Simulation summary

At the r2SCAN level, tetragonal Cr2Pt9In (P4/mmm) shows a mean Bader charge (Cr) of 1.19 e, a mean Bader charge (Pt) of -0.39 e and a mean Bader charge (In) of 1.13 e.
According to r2SCAN, monoclinic Mg4In2Ga3 (C2/m) has a unscreened plasma energy of free electrons of 7.67 eV, a least unscreened plasma energy over polarisations of 7.34 eV, a lowest plasmon of 12.37 eV, a plasmonic quality −ε1/ε2 at 633 nm of 1.5, a sunlight absorbed by an opaque piece of 15 % and a daylight through a 10 nm film of 13 %.
At the r2SCAN level, La2Ag2Si3 (Cmcm) shows an interband ε2 (3 eV) of 15 and an interband ε2 (5 eV) of 8.5.
According to r2SCAN, monoclinic VNi4Pt (P2_1/m) has a magnetisation of 0.22 T and a spin polarisation at Fermi level of -32 %.
According to r2SCAN+U, RbLiNpBr6 (P-31c) has an electrons per atom (filled shells, Rb 4p) of 6.0, a band centre from the valence band top (filled shells, Rb 4p) of -9.11 eV, an electrons per atom (filled shells, Np 6d) of 2.2, an electrons per atom (filled shells, Np 5f) of 3.8, a band centre from the valence band top (filled shells, Np 5f) of -0.85 eV and an electrons per atom (filled shells, Br 4p) of 5.4.
At the r2SCAN level, hexagonal YAu5 (P-62m) shows a nearest neighbours (Au–Au) of 2.96 Å and a nearest neighbours (Y–Au) of 2.97 Å.
According to r2SCAN, tetragonal Y2FeAgC (P4/mmm) (remark: metallic, and in good metals electrons carry most of the heat) has a bulk over shear modulus of 1.78, a longitudinal sound speed of 5.26 km/s, a transverse sound speed of 2.98 km/s, a mean sound speed of 3.31 km/s, a Debye temperature of 371 K and a minimum lattice thermal conductivity of 0.88 W/(m K).
According to r2SCAN, orthorhombic Mg3CuGe2 (Pnma) has an electrons per atom (filled shells, Cu 3d) of 9.8, a band centre from the Fermi level (filled shells, Cu 3d) of -3.69 eV, an electrons per atom (filled shells, Ge 4s) of 1.7, a band centre from the Fermi level (filled shells, Ge 4s) of -8.54 eV, an electrons per atom (filled shells, Ge 4p) of 4.1 and a band centre from the Fermi level (filled shells, Ge 4p) of -2.61 eV.